First-principles data

r²SCAN gives GaSiTe [R-3m] a formation energy of -0.3 eV per atom.
r²SCAN predicts that delafossite AgScO2 [R-3m] has a formation energy of -2.5 eV per atom.
r²SCAN predicts that Ta₃AlC [Pm-3m] has a formation energy of -0.1 eV per atom.
r2SCANh gives PbTi₃O₇ [P2₁/m] a formation energy of -3.0 eV per atom.